First-principles data

MS2 predicts that a neutral Ti-on-Pt antisite in half-Heusler PtSnTi (No. 216) (24-atom cell) has a computed gap between filled and empty levels of 0.000 eV.
PBEsol predicts that a (0 1 0)-oriented surface of AlAsGa2P2 (No. 8) (7.8 Å film) has a computed band gap of 1.09 eV.